Calculated properties

| formula | symmetry | system | method | remark | result |
|---|---|---|---|---|---|
| Ag₇Zn₇Fe₃GaO₃F₂₇ | P3, trigonal | - | r²SCAN | - | largest atomic moment 3.71 μB; magnetisation 0.00 T; lead of parallel spins over the best other order -294 meV per magnetic atom |
| AuAlWO₆ | P1, triclinic | - | r²SCAN | - | formation energy -1.89 eV per atom |
| Cu₂GaGe | P3̄m1, trigonal | - | r²SCAN | - | formation energy -0.04 eV per atom |
| ZrMnBe2B2 | P-3m1 | - | r²SCAN | - | largest atomic moment 2.34 μB; magnetisation 0.44 T; size of the spin polarisation at Fermi level 25 %; lead of parallel spins over the best other order 25 meV per magnetic atom |
| Sr4Ru2MoO12 | R-3 | - | r²SCAN | - | density 5.77 g/cm³; cohesive energy 5.45 eV/atom |
| CoSe (cobalt(II) selenide) | F4̄3m, cubic | - | r²SCAN+rVV10 | - | magnetic moment 0.00 μB per atom |
| NiRh4Bi5 | C2/c | - | r²SCAN+rVV10 | - | volume 20.4 Å³ per atom |
| Hg₃Cd₄Te₆I₂ | P3m1, trigonal | - | r²SCAN+rVV10 | - | volume 35.6 Å³ per atom |
| AuSbSe₂ | C2/c, monoclinic | - | r²SCAN+rVV10 | - | volume 26.9 Å³ per atom |
| Al₃NbO₆ | P2₁/c, monoclinic | - | r²SCAN | - | volume 9.8 Å³ per atom |
| KSr₅Ru₃Ta₂O₁₈ | R3, rhombohedral | - | r²SCAN | - | largest atomic moment 1.46 μB; magnetisation 0.00 T; lead of parallel spins over the best other order -54.3 meV per magnetic atom |
| TlAuSe₂ | P4/mbm, tetragonal | - | optB86b-vdW | - | volume 26.8 Å³ per atom |
| Ta₂₇Os₁₆C₂₆ | P3̄, trigonal | no spin | r²SCAN | - | bulk modulus 346 GPa |
| IrI₂Br₂ | P1̄, triclinic | - | r²SCAN+rVV10 | - | formation energy -0.22 eV per atom |
| Ca₃Si₄ (112̄1) surface | P6₃/m, hexagonal | - | r²SCAN | may be polar | surface energy 0.95 J/m² |
| Sr₃BiO₅ | P4/mmm, tetragonal | - | r²SCAN | - | density 6.00 g/cm³; energy above competing phases 220 meV/atom; cohesive energy 4.66 eV/atom |
| TcAg₂Zn | P4/nmm, tetragonal | - | r²SCAN | - | density 10.03 g/cm³; energy above competing phases 95 meV/atom; cohesive energy 3.33 eV/atom; states at Fermi level 0.37 per eV per atom |
| ZnFeInO₄ | P2₁/m, monoclinic | - | r²SCAN+U | - | largest atomic moment 3.79 μB; magnetisation 0.00 T; lead of parallel spins over the best other order -103.2 meV per magnetic atom |
| VPdAu | C2, monoclinic | - | r²SCAN | - | largest atomic moment 1.96 μB; magnetisation 0.00 T; size of the spin polarisation at Fermi level 0.00 %; lead of parallel spins over the best other order -81.7 meV per magnetic atom |
| La2HfO4 | Pnma | - | r²SCAN | - | formation energy -3.37 eV per atom |
| Sc₄BN₅ | C2, monoclinic | - | r²SCAN | - | density 4.01 g/cm³; cohesive energy 6.56 eV/atom |
| Cu₂ReCl₆ | P3̄, trigonal | - | r²SCAN+rVV10 | - | gain of a spin spiral over the lowest collinear order 1.6 meV per magnetic atom; twist of the spin spiral 497 ° per nm; period of the spin spiral 7 Å; angle from collinear of the spiral's nearest spins that turn 60 ° |
| Ga₃AlO₃ | C2/m, monoclinic | - | r²SCAN | - | volume 12.4 Å³ per atom |
| Ca₃RuInP₄ | P4̄m2, tetragonal | - | r²SCAN | - | formation energy -0.93 eV per atom |